Calculated properties

crystal & space group & case & method & remark & result \\
\hline
L12 AuCu3 & Pm-3m & - & OFR2 & doubtful & ⟨vF⟩ 8.316 10⁵ m/s \\
MgZrCoIn & #129 & - & PET-OMat-S (machine-learned potential) & - & total energy with respect to the F-43m-ordered phase 78.80 meV per atom \\
ordered BiSe1.75S0.25 & #8 & ε_[010] = -2.4%, uniaxial & EV93 & - & calculated Eg 0.94 eV \\
Be2Cd3SSe4 & #119 & biaxially strained by +3% in the (001) plane & r2SCAN meta-GGA & - & average volume per atom 23.6 Å³ per atom \\